DFT results

Ti8MgO16 in No. 1; r²SCAN+U; theoretical band-gap energy 0.26 eV
Bi4Ba8O17 in No. 107; DFT-r2SCAN; theoretical band-gap energy 1.20 eV